{"formula": "NbTaLi2O6", "sg": "#44", "xc": "LDA", "calculated electronic band gap [eV]": 2.59}